DFT-r2SCAN run on Ba2LaTaO6 (C2/m), +0.5% uniaxial strain along [100] finished: d_max from La to its first coordination shell = 2.397 Å, mean ε_trans = -0.146 %
DFT-r2SCAN run on La8Sb3As2S3 (No. 12), -1% uniaxial strain along [001] finished: d_max from La to its first coordination shell = 3.187 Å, mean ε_trans = 0.292 %